DFT results

1. Ag4TaVP2O12 (Cm): PBE0 (remark: doubtful: it includes the strain energy of another functional's geometry) enthalpy of mixing ΔH_mix from the C2/m end members Ag2VPO6 and Ag2TaPO6 7.919 meV/atom